[r²SCAN+rVV10 with HSE06 band edges] film of tetragonal CsAgO (110) on orthorhombic ZnGeN₂ (010): band offset VBM(film) − VBM(substrate) = 0.40 eV, band offset CBM(film) − CBM(substrate) = -0.13 eV
[r²SCAN+rVV10 with HSE06 band edges] film of cubic Si (110) on orthorhombic Ag₂GeO₃ (001): band offset VBM(film) − VBM(substrate) = 0.88 eV, band offset CBM(film) − CBM(substrate) = 0.75 eV
[DFT-HSE06] I-42d AgInS2(110) on I-42d AgAlSe2(110), fit 2 (remark: not checked against measurements): band offset VBM(film) − VBM(substrate) = -0.08 eV, band offset CBM(film) − CBM(substrate) = -0.93 eV
[r²SCAN+rVV10] I-42d AgAlTe2(110) on I-42d AgGaTe2(110), fit 4 (remark: this method missed its lab check): band offset VBM(film) − VBM(substrate) = -0.42 eV, band offset CBM(film) − CBM(substrate) = 0.54 eV
[r²SCAN+rVV10 with HSE06 band edges] R-3m AgScO2(01-12) on Pm-3m BaSnO3(100): band offset VBM(film) − VBM(substrate) = 1.10 eV, band offset CBM(film) − CBM(substrate) = 2.04 eV
[r²SCAN+rVV10 with HSE06 band edges] film of scheelite HfGeO₄ (001) on cubic Y₂Ti₂O₇ (100): band offset VBM(film) − VBM(substrate) = 0.28 eV, band offset CBM(film) − CBM(substrate) = 2.02 eV
[r²SCAN+rVV10 with HSE06 band edges] film of tetragonal CaHCl (001) on SnSe (010) [Cmcm]: band offset VBM(film) − VBM(substrate) = -2.80 eV, band offset CBM(film) − CBM(substrate) = 1.63 eV
[r²SCAN+rVV10 with HSE06 band edges] C2/m Al2O3(100) on Cmcm DyCl3(001) (remark: 4f levels left out): band offset VBM(film) − VBM(substrate) = 0.84 eV, band offset CBM(film) − CBM(substrate) = 2.70 eV